Calculated properties

We ran GGA-PBEsol on La₂CaS₄ [I4̄2d] (biaxially strained by +2% in the (001) plane, cell otherwise fixed) and found that its mean nearest-neighbour (NN) spacing is 2.892 Å, its distance from lanthanum to the closest atom in its first coordination shell is 2.889 Å and its first-shell La bond distance (max.) is 3.178 Å.